[PBEsol] B1 Te1 Zr2 in R-3m: lowest ω_opt(Γ) (< 0 if imaginary) = 132.1 cm-1, phonon-limited basal-plane resistivity at 300 K = 20.65 μΩ·cm, 300 K lattice-scattering resistivity along c = 152.3 μΩ·cm, total EPC strength λ = 0.401, electronic MFP λe (T = 300 K) = 6.297 nm
[PBEsol] Rb2NaInF6 in I4/m (remark: without LO-TO splitting): highest-frequency Γ mode without LO–TO splitting = 497 cm-1